Computed values

ZrTa3C4 (R-3m)
functional: DFT-r2SCAN
density: 12.28 g/cm³
energy relative to the most stable decomposition products: 4 meV per atom
crystal binding energy relative to isolated atoms: 8.29 eV/atom
Fermi-level density of states: 0.28 per eV per atom

B20 AuBe
functional: DFT-r2SCAN
density: 13.29 g/cm³
energy relative to the most stable decomposition products: -10 meV per atom
crystal binding energy relative to isolated atoms: 3.74 eV/atom
Fermi-level density of states: 0.27 per eV per atom

Sr2BiFeS5 (Pnma)
functional: r²SCAN+rVV10
density: 4.59 g/cm³
energy relative to the most stable decomposition products: 18 meV per atom
crystal binding energy relative to isolated atoms: 4.35 eV/atom

MgCd4Te5 (I-4)
functional: r²SCAN+rVV10
density: 5.38 g/cm³
energy relative to the most stable decomposition products: 2 meV per atom
crystal binding energy relative to isolated atoms: 2.58 eV/atom

tetragonal CaSn4Te5 (I4/mmm)
functional: DFT-r2SCAN
density: 5.87 g/cm³
energy relative to the most stable decomposition products: 8 meV per atom
crystal binding energy relative to isolated atoms: 3.22 eV/atom

cubic ScMo (Fd-3m)
functional: DFT-r2SCAN
density: 6.45 g/cm³
energy relative to the most stable decomposition products: 177 meV per atom
crystal binding energy relative to isolated atoms: 4.65 eV/atom
Fermi-level density of states: 1.61 per eV per atom

LiBaN (P42/mmc)
functional: DFT-r2SCAN
density: 4.25 g/cm³
energy relative to the most stable decomposition products: 55 meV per atom
crystal binding energy relative to isolated atoms: 3.29 eV/atom
Fermi-level density of states: 0.04 per eV per atom

monoclinic Bi7InSb8O32 (C2)
functional: DFT-r2SCAN
density: 7.96 g/cm³
energy relative to the most stable decomposition products: 31 meV per atom
crystal binding energy relative to isolated atoms: 4.18 eV/atom

orthorhombic KHf2Te6 (Amm2)
functional: r²SCAN+rVV10
density: 6.91 g/cm³
energy relative to the most stable decomposition products: 21 meV per atom
crystal binding energy relative to isolated atoms: 4.13 eV/atom
Fermi-level density of states: 0.12 per eV per atom

MgIr2Si (P4/mmm)
functional: DFT-r2SCAN
density: 12.97 g/cm³
energy relative to the most stable decomposition products: 24 meV per atom
crystal binding energy relative to isolated atoms: 5.79 eV/atom
Fermi-level density of states: 0.34 per eV per atom

monoclinic Nd2MnGaO6 (P21/c)
functional: DFT-HSE06
density: 7.15 g/cm³
energy relative to the most stable decomposition products: 25 meV per atom

body-centered cubic Ta
functional: r²SCAN+rVV10
density: 16.80 g/cm³
crystal binding energy relative to isolated atoms: 8.34 eV/atom
Fermi-level density of states: 1.211 per eV per atom
observed: density 16.65 g/cm³ (initial density of shock-compression samples), cohesive energy 187 kcal/mol (heat of atomisation)